Computed values

formula	symmetry	theory	magnetic moment [μB per atom]
PtSeI	P4_2/mmc	r2SCAN+rVV10	0.00
Sc3OsC4	Immm	DFT (PBEsol)	0.00
BaIr2Si	P4mm	r2SCAN meta-GGA	0.00
InMo2S4	R-3m	r2SCAN meta-GGA	0.00
rhombohedral AgBiSe2	R-3m	r2SCAN+rVV10	0.00
Na2MgTiS4	I-4	r2SCAN+rVV10	0.00
Li6CaCu	P4/mmm	r2SCAN meta-GGA	0.00
LiMgCl3	R3c	r2SCAN meta-GGA	0.00
Li4SnSb3	P4/mmm	r2SCAN+rVV10	0.00
GeAsSe	R-3m	r2SCAN+rVV10	0.00
TiBeB	Imma	DFT (PBE)	0.00
Bi4Cd2O7I2	P2_1	r2SCAN+D4	0.00
CaZn2	Imma	r2SCAN meta-GGA	0.00
NaCaBS3	P-6	r2SCAN+rVV10	0.00
AgIn	R-3m	r2SCAN meta-GGA	0.00
NaCl-type SnAs	-	r2SCAN meta-GGA	0.00